SrWO4 (strontium tungsten oxide) [#15], substitutional gold impurity at the tungsten site, 1 out of 4 by DD-RSH-CAM -> calculated occupied-unoccupied gap 3.440 eV, cell spin magnetic moment 3 Bohr magnetons, maximum spin magnetic moment on a single atom 0.760 Bohr magnetons
AgOF, film, in (010) orientation,, thickness: approx. 10 Å, indexing: ordered cell, substitution: Au for outermost Ag by vdW-DF-cx (remark: doubtful: the gap is so narrow that the bands may be crossed or inverted) -> calculated E_g 0.10 eV
MnRhSb [F-43m], (110) surface, 4.2 Å film by hybrid DFT (HSE06) -> work function φ 4.23 eV
HgCoS2 [R-3m] by DFT (PBEsol) -> DOS within ~0.4 eV of E_F 0.460 states/eV per atom
3C-aluminium nitride, substitutional cobalt impurity at the aluminum site, 3.7% Co doping by DFT (PBEsol) -> cell spin magnetic moment 4 Bohr magnetons, maximum spin magnetic moment on a single atom 2.616 Bohr magnetons
NiAu2, film, in (001) orientation,, slab thickness of about 13 Å by DFT (PBEsol) -> magnetic moment 0.10 μB per atom
CaPd2Zn2 [#139] by DFT (PBEsol) -> DOS within ~0.2 eV of E_F 0.324 states/eV per atom
RuI3, Pt substituting for Ru in a sheet, 1 in 8 by DFT (PBEsol) -> calculated largest gap near E_F 0.390 eV, calculated occupied-unoccupied gap 0.017 eV
SrZnBiSb [#139], (100) facet, d_slab = 6.7 Å by hybrid DFT (HSE06) -> work function φ 4.15 eV
HfMoO4 [Cmmm], (100) surface, 13.4 Å film by DFT (PBEsol) -> work function φ 4.93 eV
MgW4Ir5 [#123], (110) facet, d_slab = 7.9 Å by DFT (r2SCAN) -> average nearest-neighbor distance ⟨d_NN⟩ 2.639 Å, film thickness t from the outermost nuclear positions 6.838 Å, shortest interatomic distance 2.553 Å
La5Ga2Sn [#140], neutral gallium on the lanthanum site (6-fold site), supercell size: 32 atoms by DFT (r2SCAN) -> DOS within ~0.4 eV of E_F 0.837 states/eV per atom